a single Co adatom on Ru(0001) with a quarter monolayer of O; r2SCAN+rVV10 (remark: functionals disagree on its spin; the slab's magnetism may be an artefact; the added element's arrangement is assumed); distance to the nearest Ru atom (at the easiest hop's saddle): 2.41 Å; height above the clean surface's outermost atom (at the easiest hop's saddle): 0.88 Å; Bader charge (at the easiest hop's saddle): 0.37 e; magnitude of its Hirshfeld spin moment (at the easiest hop's saddle): 2.18 μB